At the hybrid DFT (HSE06) level, Zr2NbCo6Sn3 [Immm] shows a net magnetic moment μ of 0.58 μ_B/atom.

At the DFT (r2SCAN) level, L10 NiPd [P4/mmm] (remark: doubtful) shows a net magnetic moment μ of 0.00 μ_B/atom.